At the r2SCAN level, a Mo interstitial (Mo_i) in ordered Mg0.125Zn0.875Se in F-43m, No. 216 (an ordered alloy) (remark: the spin is unsure; a lower state may be missing) shows a Mo local moment for q = +1 (PAW sphere) of 0.83 Bohr magnetons.
According to r2SCAN+rVV10, interstitial Mo in galena (PbS) in Fm-3m (remark: the spin is unsure; a lower state may be missing) has a Mo local moment for q = +2 (PAW sphere) of 2.51 Bohr magnetons and a Mo local moment for q = +1 (PAW sphere) of 2.87 Bohr magnetons.